* orthorhombic ZrV2O (Cmmm): DFT-PBEsol lattice constant a 4.478 Å, lattice constant b 7.912 Å, lattice constant c 2.945 Å, density 6.656 g/cm³, mean distance to the nearest neighbour 2.082 Å, mean distance from V to its 2 nearest neighbours 2.030 Å
* monoclinic Cu2ZnSnSeTe3 (Cm): DFT-r2SCAN lattice constant a 8.489 Å, lattice constant b 8.530 Å, lattice constant c 7.352 Å, density 5.897 g/cm³, mean distance to the nearest neighbour 2.513 Å, β of the conventional cell 125.1 °